Computed values

We ran the study of a defect (r2SCAN, along one configuration coordinate) on a Ni-on-Cu substitution (Ni_Cu) in kesterite ZnCu2SiS4 (I-4) and found that its room-temperature width of the acceptor's emission band is 0.26 eV and its defect's Huang-Rhys factor is 6.5.
When a Pd-on-Ag substitution (Pd_Ag) in SnMgAgNaO4 (P2_1/c) is calculated with the study of a defect (r2SCAN+rVV10, along one configuration coordinate), the room-temperature width of the acceptor's emission band is 0.35 eV and the defect's Huang-Rhys factor is 3.8.